compound; space group; theory; result
orthorhombic Rh2Si; Pnma; r2SCAN meta-GGA; "plasma energy ħω_p 3.1 eV; rms Fermi velocity 0.25 ×10⁶ m/s; spin-summed density of states at the Fermi energy 0.78 per eV per atom; electron–phonon coupling constant λ 0.49; transport e-ph coupling strength (λtr) 0.49; phonon energy at 50% of the integrated transport EPC strength λtr 17 meV"
ThCr2Si2-type SrCo2Si2; -; r2SCAN meta-GGA; "plasma energy ħω_p 3.7 eV; rms Fermi velocity 0.53 ×10⁶ m/s; spin-summed density of states at the Fermi energy 0.31 per eV per atom; electron–phonon coupling constant λ 0.18; transport e-ph coupling strength (λtr) 0.20; phonon energy at 50% of the integrated transport EPC strength λtr 20 meV"
tetragonal NdRh2P2; P4/nmm; r2SCAN meta-GGA; "plasma energy ħω_p 3.6 eV; rms Fermi velocity 0.39 ×10⁶ m/s; logarithmic average phonon frequency ω_log 19 meV; coupling-weighted RMS phonon energy 24 meV; λ⟨ω²⟩ 330 meV²; λ-weighted median phonon energy 18 meV"
tetragonal SrCu2Si2; I4/mmm; r2SCAN meta-GGA; "plasma frequency along the a axis 5.5 eV; plasma frequency ωp along c 6.5 eV"
hexagonal TaRu7; P-6m2; r2SCAN meta-GGA; "plasma frequency along the a axis 5.3 eV; plasma frequency ωp along c 6.9 eV"
cubic Ru2MnGe; Fm-3m; GGA-PBEsol; "plasma energy of the carriers of each spin 2.5 eV; N(EF) per spin 0.32 per eV per atom; spin-resolved e–ph coupling parameter, either spin 0.46; spin-resolved λtr (either spin channel) 0.44"
rhombohedral MgRh4Ga3; R-3m; r2SCAN meta-GGA; "plasma energy ħω_p 4.7 eV; rms Fermi velocity 0.71 ×10⁶ m/s; spin-summed density of states at the Fermi energy 0.22 per eV per atom; electron–phonon coupling constant λ 0.07; transport e-ph coupling strength (λtr) 0.09; phonon energy at 50% of the integrated transport EPC strength λtr 18 meV"
Ti4N3; R-3m; r2SCAN meta-GGA; "plasma energy ħω_p 3.6 eV; rms Fermi velocity 0.34 ×10⁶ m/s; logarithmic average phonon frequency ω_log 35 meV; coupling-weighted RMS phonon energy 43 meV; λ⟨ω²⟩ 950 meV²; λ-weighted median phonon energy 32 meV"
Fe7Al; I4/mmm; GGA-PBEsol; "spin-resolved plasma frequency (majority channel) 2.4 eV; majority-spin electronic density of states N_↑(EF) 0.87 per eV per atom; λep for majority-spin carriers 0.58; electron–phonon transport coupling constant λtr for majority-spin carriers 0.52; spin-resolved plasma frequency (minority channel) 1.7 eV; minority-spin DOS at EF 0.36 per eV per atom"
cubic BaPtGe; P213; r2SCAN meta-GGA; "plasma energy ħω_p 2.4 eV; rms Fermi velocity 0.54 ×10⁶ m/s; spin-summed density of states at the Fermi energy 0.21 per eV per atom; electron–phonon coupling constant λ 0.19; transport e-ph coupling strength (λtr) 0.18; phonon energy at 50% of the integrated transport EPC strength λtr 12 meV"
alpha-tungsten diphosphide; -; PBEsol with spin–orbit coupling; "plasma energy ħω_p 2.7 eV; rms Fermi velocity 0.40 ×10⁶ m/s; logarithmic average phonon frequency ω_log 24 meV; coupling-weighted RMS phonon energy 30 meV; λ⟨ω²⟩ 280 meV²; λ-weighted median phonon energy 26 meV"
tetragonal ordered TiGa0.2Al0.8; P4/mmm; r2SCAN meta-GGA; "plasma frequency along the a axis 5.2 eV; plasma frequency ωp along c 4.2 eV"
cubic Ti3ZnC; Pm-3m; r2SCAN meta-GGA; "plasma energy ħω_p 3.5 eV; rms Fermi velocity 0.34 ×10⁶ m/s; spin-summed density of states at the Fermi energy 0.58 per eV per atom; electron–phonon coupling constant λ 0.31; transport e-ph coupling strength (λtr) 0.36; phonon energy at 50% of the integrated transport EPC strength λtr 26 meV"
ScZr2N3; Immm; r2SCAN meta-GGA; "plasma energy ħω_p 6.9 eV; rms Fermi velocity 0.93 ×10⁶ m/s; logarithmic average phonon frequency ω_log 37 meV; coupling-weighted RMS phonon energy 44 meV; λ⟨ω²⟩ 1000 meV²; λ-weighted median phonon energy 35 meV"
ErPd3S4; Pm-3n; r2SCAN meta-GGA; "plasma energy ħω_p 2.6 eV; rms Fermi velocity 0.28 ×10⁶ m/s; logarithmic average phonon frequency ω_log 13 meV; coupling-weighted RMS phonon energy 20 meV; λ⟨ω²⟩ 230 meV²; λ-weighted median phonon energy 10 meV"
Ho2AlSi2; Immm; r2SCAN meta-GGA; "plasma frequency along the a axis 3.7 eV; plasma frequency along the b axis 5.0 eV; plasma frequency ωp along c 3.2 eV"
Hf2V3Ir; R-3m; r2SCAN meta-GGA; "plasma energy ħω_p 3.1 eV; rms Fermi velocity 0.40 ×10⁶ m/s; spin-summed density of states at the Fermi energy 0.38 per eV per atom; electron–phonon coupling constant λ 0.16; transport e-ph coupling strength (λtr) 0.16; phonon energy at 50% of the integrated transport EPC strength λtr 28 meV"
cubic Co2VSi; Fm-3m; GGA-PBEsol; "spin-resolved plasma frequency (majority channel) 3.5 eV; majority-spin electronic density of states N_↑(EF) 0.72 per eV per atom; λep for majority-spin carriers 0.88; electron–phonon transport coupling constant λtr for majority-spin carriers 0.88; spin-resolved plasma frequency (minority channel) 1.4 eV; minority-spin DOS at EF 0.56 per eV per atom"
cubic LiPtGa2; Fm-3m; PBEsol with spin–orbit coupling; "plasma energy ħω_p 6.6 eV; rms Fermi velocity 1.02 ×10⁶ m/s; spin-summed density of states at the Fermi energy 0.23 per eV per atom; electron–phonon coupling constant λ 0.45; transport e-ph coupling strength (λtr) 0.44; phonon energy at 50% of the integrated transport EPC strength λtr 10 meV"
β-MoGe2; I4/mmm; r2SCAN meta-GGA; "plasma energy ħω_p 2.2 eV; rms Fermi velocity 0.52 ×10⁶ m/s; spin-summed density of states at the Fermi energy 0.10 per eV per atom; electron–phonon coupling constant λ 0.11; transport e-ph coupling strength (λtr) 0.11; phonon energy at 50% of the integrated transport EPC strength λtr 24 meV"
hexagonal MoNiP2; P63/mmc; r2SCAN meta-GGA; "plasma energy ħω_p 3.4 eV; rms Fermi velocity 0.48 ×10⁶ m/s; logarithmic average phonon frequency ω_log 23 meV; coupling-weighted RMS phonon energy 28 meV; λ⟨ω²⟩ 200 meV²; λ-weighted median phonon energy 20 meV"
orthorhombic ErAu3; Pmmn; r2SCAN meta-GGA; "plasma energy ħω_p 5.0 eV; rms Fermi velocity 0.76 ×10⁶ m/s; logarithmic average phonon frequency ω_log 8.0 meV; coupling-weighted RMS phonon energy 9.6 meV; λ⟨ω²⟩ 31 meV²; λ-weighted median phonon energy 8.1 meV"
Sc4Bi3Te; Cmmm; PBEsol with spin–orbit coupling; "plasma energy ħω_p 3.4 eV; rms Fermi velocity 0.56 ×10⁶ m/s; spin-summed density of states at the Fermi energy 0.37 per eV per atom; electron–phonon coupling constant λ 0.22; transport e-ph coupling strength (λtr) 0.27; phonon energy at 50% of the integrated transport EPC strength λtr 20 meV"
rhombohedral CoNiSi4; R-3m; r2SCAN meta-GGA; "plasma energy ħω_p 5.8 eV; rms Fermi velocity 0.99 ×10⁶ m/s; logarithmic average phonon frequency ω_log 29 meV; coupling-weighted RMS phonon energy 36 meV; λ⟨ω²⟩ 290 meV²; λ-weighted median phonon energy 38 meV"